DFT results

Within PBEsol, a Te dopant on a Br site (TeBr) in matlockite-type BaFBr in P4/nmm (12.5% Te-doped) is found to have a net spin magnetisation per cell of 0.999 Bohr magnetons and a maximum site-projected spin moment of 0.388 Bohr magnetons.

NaCl-type hafnium carbide was studied in LDA, where its density of states at the Fermi level equals 0.150 states/eV per atom and its avg. Fermi velocity v_F equals 5.867 10⁵ m/s.

Within r2SCAN, a neutral Ag vacancy (VAg) in Li2AgSn in Fm-3m (32-atom cell, chemical potentials of the pure elements) is found to have a defect formation enthalpy ΔH_f of 0.56 eV.

a (11-20)-oriented silver aluminum sulfide surface in P3m1 (8.7 Å thick) was studied in r2SCAN, where its VBM depth below vacuum equals 6.03 eV.

CsAgO in I4/mmm was studied in HSE06@PBE, where its theoretical band-gap energy equals 2.95 eV.

An As dopant on a Si site (AsSi) in FeB-type lanthanum monosilicide (sublattice concentration 1/16) was studied in PBEsol, where its ΔE_sub equals -0.70 eV.

Within PBE, a (010)-oriented GaAlB2N4 surface in Cm (7.1 Å thick) (remark: doubtful: it includes the strain energy of another functional's geometry) is found to have a surface energy γ of 1.06 J m-2.

Within AM05, a neutral Ti vacancy (site 2 of 2) in NbTi3O8 in Cmmm (24-atom cell) is found to have a DOS within ~0.4 eV of E_F of 0.524 states/eV per atom.

Within LAK, Nb6HgSn in Pm-3 is found to have a theoretical band-gap energy of 0.00 eV.

a (010)-oriented HZO surface in P21/m (7.2 Å thick) was studied in PBE, where its surface energy γ equals 0.91 J m-2.

Mn2CoGaN in P4/mmm was studied in PBE, where its DOS within ~0.4 eV of E_F equals 0.887 states/eV per atom, its spin polarization ratio near the Fermi energy equals -0.60 % and its maximum site-projected spin moment equals 1.539 Bohr magnetons.

A thin film exposing the (100) face of GaAl2As3 (film thickness ~10 Å, {110}-oriented with respect to the parent cubic axes) was studied in PBE, where its VBM depth below vacuum equals 5.20 eV.

a (110)-oriented Fe2PtPd surface in Pmmm (4.3 Å thick) was studied in LDA (remark: doubtful), where its spin polarization ratio near the Fermi energy equals -56.17 %.

Within MS2, a sheet of Sn2BiNbO6 in R3 (1 layer) is found to have a directional harmonic mean hole mass ⟨1/m_h*⟩⁻¹ of 2.134 m0.

Within PBE, a (010)-oriented Sb2SeTe2 surface in C2/m (6.3 Å thick) (remark: doubtful: it includes the strain energy of another functional's geometry) is found to have a surface energy γ of 0.35 J m-2.

Within rev-vdW-DF2, an atomically thin sheet of chromium silicon telluride in R-3 (number of layers: 1) is found to have an enthalpy of formation of -0.05 eV/atom.

Within PBEsol, ε-FeSi in P213 is found to have a volume per atom of 10.7 Å^3/atom.

Within r2SCAN, a (110)-oriented AuIn surface in P4/mmm (5.3 Å thick) is found to have a WF of 4.31 eV.

A thin film exposing the (001) face of MoPt2 (t ≈ 12 Å, outermost Pt atoms replaced with Ni) was studied in PBEsol, where its WF equals 5.14 eV.

Ag4Br3Cl in Pm-3m was studied in r2SCAN (remark: doubtful: it includes the strain energy of another functional's geometry), where its formation energy referenced to the Fm-3m phases of AgBr and AgCl equals 4.247 meV/atom.

Within PBEsol, a (11-20)-oriented CaHgF2I2 surface in R-3m (5.9 Å thick) is found to have an electron affinity of 3.97 eV.

Within PBEsol, a (010)-oriented In2Hf2O7 surface in C2/m (9.0 Å thick) is found to have a VBM depth below vacuum of 7.10 eV.

In2AlP2Sb in Imm2 was studied in PBE, where its conduction-band effective mass equals 0.07 m0.

Within PBE, cubic RbBH4 in F-43m (remark: doubtful) is found to have an a-axis lattice constant of 7.035 Å.